Calculated properties

transition-state theory with Eckart tunneling on PBE0-D3(BJ)//ωB97X-D3(BJ) gives the gas-phase reaction Si(CH3)3(N(CH3)2) + cyclo[OSiH2OSiH2] → Si(CH3)3(OSiH2OSiH2N(CH3)2) (second reactant: a molecular model of a siloxane ring of two Si; surface modeled: silica) (remark: not checked against measurements; overstated, as the saddle lies below the reactants) a common logarithm of the high-pressure limiting rate coefficient in cm³ molecule⁻¹ s⁻¹ at 100 °C of -17.9, a common logarithm of the high-pressure limiting rate coefficient in cm³ molecule⁻¹ s⁻¹ at 200 °C of -17.6, a common logarithm of the high-pressure limiting rate coefficient in cm³ molecule⁻¹ s⁻¹ at 300 °C of -17.3 and a common logarithm of the high-pressure limiting rate coefficient in cm³ molecule⁻¹ s⁻¹ at 400 °C of -17.1.
GGA-PBEsol gives the step along [010] on the (100) surface of Ir [Fm-3m] (unreconstructed, one layer high, from the vicinal (701) surface with terraces 13.4 Å wide, for the Ir atom with 9 neighbours within 3.25 Å) an outward relaxation perpendicular to the vicinal surface relative to the bulk-terminated position of -0.02 Å, a mean bond strain with respect to the bulk crystal of -1.0 % and a centre of gravity of the occupied d states referenced to the Fermi energy of -3.21 eV.
rev-vdW-DF2 gives the reaction SiClI* → SiCl* + I* on Si-terminated TiSi(210) (axes b < c < a) a Si-I bond length in the transition state (breaking bond) of 3.36 Å, a modulus of the imaginary harmonic frequency of the transition structure on a rigid slab of 82 cm-1, a net Bader charge of the adsorbate at the transition state of -0.76 e and a zero-point vibrational energy correction to the forward reaction barrier of -0.01 eV.
LC-ωPBE-D3(BJ)/SMD//B3LYP-D4 predicts that Si-N bond breaking by H2O (HF-assisted, aqueous, Si3N4 cluster model Si(NHSiH3)2(OH)-NHSiH3) (explicit solvation by 3 further H2O, 1 mol dm⁻³ etchant, by an associative mechanism) (remark: this method missed its lab check) has a free energy of the pre-reaction complex with respect to the isolated reactants at 25 °C of 24.6 kJ/mol, a relative Gibbs energy of TS1 (Si-O formation, 25 °C, separated reactants taken as zero) of 65.2 kJ/mol, a free energy of the adduct intermediate relative to the isolated reactants at 25 °C of 48.5 kJ/mol and a G(product complex) − G(separated reactants) at 25 °C of -21.5 kJ/mol.
r²SCAN+rVV10 predicts that initially clean Ni(100) after adsorption of 1.0 H atoms per nm² (simulation cell with a 0.96 nm² cross-section parallel to the surface) has a broken back-bond count per simulation cell of 0.0.
scalar-relativistic CCSD(T) gives the antimony–lutetium neutral-atom pair in isolation (lowest-energy state found, with respect to the isolated atoms) (remark: not checked against measurements) a pair interaction energy at an interatomic distance of 1.1 Å of 181.5 eV, a pair interaction energy at an interatomic distance of 1.2 Å of 120.6 eV, a pair interaction energy at an interatomic distance of 1.3 Å of 80.36 eV, a pair interaction energy at an interatomic distance of 1.4 Å of 53.28 eV, a pair interaction energy at an interatomic distance of 1.5 Å of 35.30 eV and a pair interaction energy at an interatomic distance of 1.6 Å of 23.30 eV.
DD-PBE0 gives nitrogen substituting for oxygen in amorphous indium gallium oxide with In:Ga = 3:1 (at an O site with original In–O bond lengths of 2.13, 2.21, 2.31 and 2.64 Å) (remark: a learned potential made the glass; not checked against measurements, and a related check on crystals missed; one site in one model) a transition level (-/+) below E_c of 0.81 eV and a transition level (-/+) above E_v of 2.22 eV.
LC-ωPBE-D3(BJ)/SMD//B3LYP-D4 gives the reaction in which Br2 in water oxidizes the gallium–phosphorus bond of the GaP model cluster Ga(OH)2(H2O)-PH2 (with 3 extra water molecules treated explicitly, 1 mol L⁻¹ etchant, oxidation via a multistep mechanism) (remark: this method missed its lab check; no saddle was found, so a constrained structure stands in for it; includes the metal's uptake of water; the metal may hold too few waters) a free energy of the second transition state (formation of the P–Br bond) relative to the isolated reactants at 25 °C of -154.8 kJ/mol.
RPBE gives interstitial C in the Σ5 (310)[001] symmetric tilt GB of the L1_2 phase Al3Sc (Γ = 1/1.06 atoms/nm²) (remark: not checked against measurements) a change in ideal work of separation per segregant atom, Rice-Wang thermodynamic model, segregant at its most favourable site on either fracture surface (negative if embrittling) of -0.07 eV.
r²SCAN predicts that B substituting for Si (B_Si) in low quartz (SiO2) (charge -1, C2 symmetry, atom: the defect's B, with 4 O as neighbours) has a single-atom spring constant k_max along the stiffest direction with all other atoms clamped of 29.6 eV/Å², a second-largest eigenvalue of the single-atom Hessian (all other atoms frozen) of 27.0 eV/Å² and a smallest eigenvalue of the on-site force-constant matrix with all other atoms held fixed of 26.9 eV/Å².
transition-state theory on r²SCAN+rVV10 predicts that the reaction O-H* + Hf(MeCp)2Me(OMe) → O-Hf(MeCp)2Me* + MeOH (Hf(MeCp)2Me(OMe) = methoxo(methyl)bis(methylcyclopentadienyl)hafnium) at a full inhibitor layer of bis(dimethylamino)dimethylsilane (bound by SiMe2(NMe2)2 + H* → SiC4H12N* + C2H7N; 1.7 per nm²) on a-HfO2 with a surface OH coverage of 6.7 per nm² (lateral cell area 1.19 nm², under 10 Pa of gas) (remark: not checked against measurements; a product has no bond to the surface, and might desorb; a surface atom is drawn up, over an unknown barrier; one patch of a glass that a learned potential made; with estimated vibrations) has an E_A (Arrhenius) for volatile product desorption at 250 °C of 0.95 eV, a base-10 logarithm of the Arrhenius A factor for release of the gaseous product from the surface, in s⁻¹, at 250 °C of 15.7 and a base-10 logarithm of the product desorption rate constant in s⁻¹ at 250 °C of 6.5.
ωB97X-D3(BJ) predicts that the reactant complex of the gas-phase ligand exchange WH2Cp2 + Al(CH3)2Cl → WHCp2Cl + AlH(CH3)2 (S = 0) has a d(W–H) for the bond broken by the reaction of 1.70 Å, a Mayer bond index of the W-H bond that the reaction cleaves of 0.73, a d(Al–Cl) for the bond broken by the reaction of 2.20 Å, a Mayer bond index of the Al-Cl bond that the reaction cleaves of 0.99, a W-Cl bond distance (bond that forms during the reaction) of 4.19 Å and a Mayer bond order of the W–Cl bond formed in the reaction of 0.02.